Relaxed structures from a DFT study of In substituting for Cu at the Σ5 (310)[001] symmetric tilt grain boundary in θ-CuAl2

They can include metastable forms and reference structures, such as a clean host or a free molecule. Learned potentials proposed many of the starting structures, and made any amorphous part.

A slab (112 Al and 56 Cu atoms), relaxed in r2SCAN with the first 28 atoms held:
168
Lattice="9.5995 0 0 -2.3999 9.4891 0 0 0 38.23" pbc="T T F"
Cu -1.171 4.779 16.171
Cu 1.175 4.779 16.171
Cu 3.628 4.779 16.171
Cu 5.974 4.779 16.171
Al 2.402 2.585 16.505
Al 7.201 2.585 16.505
Al 0.002 8.845 16.641
Al 4.801 8.845 16.641
Al 0.002 6.408 18.136
Al 4.801 6.408 18.136
Cu 1.198 1.093 18.152
Cu 3.605 1.093 18.152
Cu 5.998 1.093 18.152
Cu 8.405 1.093 18.152
Al 0.002 3.423 18.158
Al 4.801 3.423 18.158
Al 2.402 5.254 18.166
Al 7.201 5.254 18.166
Al 2.402 8.339 18.163
Al 7.201 8.339 18.163
Al 0.002 8.835 19.67
Al 4.801 8.835 19.67
Al 2.402 2.576 19.808
Al 7.201 2.576 19.808
Cu -1.171 4.767 20.154
Cu 1.176 4.767 20.154
Cu 3.628 4.767 20.154
Cu 5.975 4.767 20.154
Al 2.417 0.093 6.523
Al 7.203 0.126 6.533
Al 0.03 6.896 6.607
Al 4.845 6.903 6.639
Cu 1.19 4.733 6.833
Cu 8.395 4.748 6.776
Cu 5.929 4.758 6.804
Al 0.013 2.619 7.194
Al 4.78 2.683 7.244
Al 2.422 8.694 7.164
Al 7.203 8.757 7.153
Al 7.195 3.22 8.339
Al 2.414 6.266 8.316
Al 7.202 6.33 8.293
Al 2.402 3.242 8.368
Cu 1.207 0.96 8.633
Cu 3.597 0.978 8.6
Cu 6.006 0.959 8.627
Cu 8.4 0.995 8.631
Al -0.006 5.06 9.037
Al 4.777 5.065 8.975
Al 0.001 8.234 8.979
Al 4.816 8.258 9.005
Al 0.012 2.607 10.167
Al 4.806 2.598 10.155
Al 2.403 8.916 10.27
Al 7.205 8.927 10.284
Cu 6.008 6.689 10.549
Cu -1.202 6.696 10.565
Cu 1.204 6.697 10.561
Cu 3.604 6.685 10.553
Al 7.214 4.446 10.753
Al 2.398 4.456 10.779
Al 2.405 1.228 10.869
Al 7.213 1.217 10.876
Al 4.807 5.119 12.136
Al 0.006 8.325 12.118
Al 4.807 8.316 12.117
Al -0.002 5.125 12.155
Cu 1.205 2.88 12.408
Cu 3.605 2.878 12.393
Cu 6.008 2.878 12.386
Cu 8.405 2.879 12.406
Al 0.005 0.636 12.696
Al 4.804 0.629 12.678
Al 2.404 6.974 12.782
Al 7.206 6.975 12.785
Al 2.399 4.534 13.942
Al 7.199 4.532 13.943
Al 2.407 1.349 14.065
Al 7.201 1.349 14.067
Cu -1.194 8.6 14.371
Cu 1.201 8.601 14.369
Cu 3.606 8.6 14.367
Cu 6 8.597 14.371
Al 0.002 6.34 14.545
Al 4.801 6.336 14.534
Al 0.003 3.152 14.632
Al 4.804 3.156 14.621
Al -0.003 0.768 15.911
Al 4.8 0.772 15.907
Al 2.402 6.986 15.896
Al 7.199 6.983 15.897
Al 0 0.749 20.409
Al 4.801 0.752 20.405
Al 2.402 6.972 20.435
Al 7.202 6.973 20.436
Al 0.003 3.141 21.681
Al 4.806 3.141 21.679
Al 0.002 6.324 21.792
Al 4.801 6.32 21.793
Cu -1.194 8.582 21.955
Cu 1.2 8.584 21.951
Cu 3.607 8.585 21.952
Cu 5.998 8.581 21.958
Al 2.401 1.328 22.247
Al 7.204 1.33 22.25
Al 2.402 4.532 22.379
Al 7.2 4.533 22.384
Al 0.004 0.617 23.632
Al 4.804 0.618 23.632
Al 2.409 6.957 23.558
Al 7.207 6.955 23.572
Cu 1.204 2.863 23.895
Cu 3.604 2.866 23.89
Cu 6.007 2.864 23.9
Cu 8.401 2.866 23.901
Al -0.001 5.109 24.185
Al 4.81 5.111 24.185
Al 0.003 8.295 24.213
Al 4.803 8.295 24.217
Al 2.407 1.217 25.423
Al 7.207 1.214 25.432
Al 2.407 4.436 25.515
Al 7.205 4.42 25.562
Cu -1.191 6.675 25.829
Cu 1.207 6.676 25.803
Cu 3.608 6.676 25.805
Cu 6.007 6.674 25.824
Al 0.008 2.609 26.131
Al 4.804 2.607 26.124
Al 2.415 8.912 26.054
Al 7.2 8.913 26.051
Al 0.004 5.018 27.353
Al 4.811 5.019 27.351
Al 0.023 8.216 27.465
Al 4.8 8.23 27.462
Cu 1.207 0.966 27.654
Cu 3.612 0.973 27.652
Cu 6.018 0.994 27.682
Cu 8.398 0.989 27.677
Al 2.402 3.207 27.903
Al 7.205 3.225 27.995
Al 2.406 6.389 28.052
Al 7.202 6.361 28.072
Al 2.443 8.833 29.195
Al 7.178 8.831 29.188
Al 0.006 2.531 29.263
Al 4.803 2.533 29.263
Cu 1.212 4.747 29.562
Cu 3.597 4.744 29.557
Cu 5.987 4.747 29.646
Cu -1.178 4.751 29.651
Al 2.406 0.474 29.847
Al 0.046 6.968 29.898
Al 4.764 6.974 29.878
Al 7.213 0.728 29.975
Al 2.409 2.849 30.854
Al 7.194 6.402 31.042
Al 7.203 3.132 31.221
Al 2.418 6.325 31.241
Cu -1.208 8.513 31.437
Cu 1.232 8.525 31.438
Cu 3.602 8.542 31.415
Cu 6.008 8.533 31.41
Al -0.013 1.204 31.651
Al 4.836 1.221 31.654
Al 0.111 3.985 31.793
Al 4.701 4.004 31.79
Cu 2.404 4.399 32.643
